Computed values

## Sc2Y2As2BiSb (space group Pm)
PET-OMat-S (machine-learned potential) results
enthalpy of mixing ΔH_mix from the R3m end members ScYAsSb and ScYAsBi: 1.803 meV per atom